DFT results

r2SCAN+rVV10 predicts that a full inhibitor layer of butanethiol (bound by BuSH → C4H9S* + ½ H2) on pristine Ru(10-10) (A = 0.92 nm², θ = 6.5 molecules nm⁻²) (remark: its electronic state is in doubt) has a diameter of the widest opening once the most weakly held molecule is removed of 1.0 Å, a fraction of the surface covered by the molecules' van der Waals spheres of 1, a diameter of the widest opening of 0.1 Å and a mean height of the molecules' top atoms above the surface of 7.5 Å.

r2SCAN+rVV10 predicts that a full inhibitor layer of p-toluidine (bound by toluidine + OH* → C7H8N* + H2O) on amorphous HfO2 with 6.7 OH/nm² (A = 1.19 nm², θ = 4.2 molecules nm⁻²) (remark: one patch of a glass that a learned potential made; the full layer is unfavourable at 200 °C and 100 Pa) has a diameter of the widest opening once the most weakly held molecule is removed of 2.7 Å, a fraction of the surface covered by the molecules' van der Waals spheres of 0.98, a diameter of the widest opening of 0.4 Å and a mean height of the molecules' top atoms above the surface of 5.1 Å.